DFT results

Within LDA, CaZnAsI in R-3m (+5.4% shear strain between [1-100] and [0001]) is found to have a conduction-band effective mass of 0.14 mₑ.
Within PBEsol, Th3P4-type U$_{3}$Sb$_{4}$ ((111) plane strained biaxially by +0.8%) is found to have a net spin moment of 0.9 μB per atom. Experiment gives unstrained U3Sb4 (Th3P4 type, I-43d) a saturation moment per atom of 0.669 μB.
ordered Bi$_{2}$Te$_{2}$Se$_{0.5}$S$_{0.5}$ in P2/m ([010] axis strained by -2.25%, remaining dimensions unchanged) was studied in GW (G0W0@r2SCAN), where its theoretical energy band gap equals 0.7 eV.
SrSe$_{2}$ in C2/c was studied in HSE06 (remark: doubtful: differences from other cells or methods may come from unequal k-meshes, smearings or other settings), where its theoretical energy band gap equals 1.2 eV.